First-principles data

Fe6ZrSi6 (Cmmm, No. 65), uniaxial strain ∥ [1-100]: +1.5% / PBE (remark: doubtful) / magnetization M: 0.00 μB per atom
SnGe3Si2N8 (Pm), +1% biaxial strain in the (010) plane / HSE06@PBE / calculated bandgap energy: 3.12 eV
TaCrO4 (I41md, No. 109), biaxial ε∥ = +1%, (001) plane / PBEsol / lattice constant a: 6.643 Å / lattice constant c: 5.925 Å / crystallographic density Dx: 7.544 g/cm³ / average nearest-neighbor distance ⟨dNN⟩: 1.946 Å / shortest bond length from Cr to its first coordination sphere: 1.962 Å / distance from chromium to the furthest atom in its first coordination sphere: 2.014 Å
PtZrSi (F-43m, No. 216), biaxial ε∥ = -1%, (001) plane / HSE03 / calculated minimum direct band gap: 2.263 eV